defect complex of an oxygen vacancy and an added sulfur atom near the a-SiO2/a-InGaZnO4 heterointerface (model 2), at a depth of 2.3 Å in amorphous InGaZnO4 from interface 1
functional: r2SCAN
remark: one site in one model; the defect moves or rebonds away from this site; an unsure charge correction; a lower structure may be missing; not checked against measurements
dissociation energy for release of a free S atom, EF at midgap of a-InGaZnO4: 1.67 eV
E_bind of S (isolated-atom reference, positive = stable against loss of the atom), EF at the amorphous InGaZnO4 CBM: 3.18 eV